Computed values

According to r2SCAN+rVV10, O adsorbed on clean ZrN(100), coverage 14.3 nm⁻² (0.84 nm² cell) (remark: a rebuilt layer, which a real surface needn't reach; from a provisional projection; the slab may be too thin) has an ICOHP(O-Zr), mean for added O bonded to 3 Zr of -4.46 eV and a mean oxygen–zirconium bond order (ICOBI) for added oxygen bound to 3 Zr of 0.59.